Simulation summary

[r²SCAN+rVV10] hexagonal PNTe (space group P-62m): magnetic moment per atom = 0.00 μB per atom
[r2SCAN] PON (space group P1): magnetic moment per atom = 0.00 μB per atom
[r²SCAN+rVV10] orthorhombic Y2TiO3(O2)2 (space group Pnma): magnetic moment per atom = 0.00 μB per atom
[HSE06] monoclinic WSiO4 (space group C2/m): magnetic moment per atom = 0.00 μB per atom
[r²SCAN+U] tetragonal Mg2ZrO4 (space group P4_122): magnetic moment per atom = 0.00 μB per atom
[r2SCAN] trigonal Ge3WN4 (space group P-3m1): magnetic moment per atom = 0.00 μB per atom
[r²SCAN+U] CoF2 (space group Pbcn): magnetic moment per atom = 0.00 μB per atom
[r²SCAN+U] Li2Zn6FeAlO8(CO3)2 (space group Pc): magnetic moment per atom = 0.00 μB per atom
[r²SCAN+U] monoclinic Ni3MoO6 (space group C2/m) (remark: the magnetic order is undecided): magnetic moment per atom = 0.10 μB per atom
[r²SCAN+rVV10] Co3In2P4 (space group Pmc21): magnetic moment per atom = 0.00 μB per atom
[r2SCAN] rhombohedral Fe3SnSi (space group R-3m): magnetic moment per atom = 1.31 μB per atom
[r2SCAN] CrNiAg2 (space group P4mm) (remark: the magnetic order is undecided): magnetic moment per atom = 0.15 μB per atom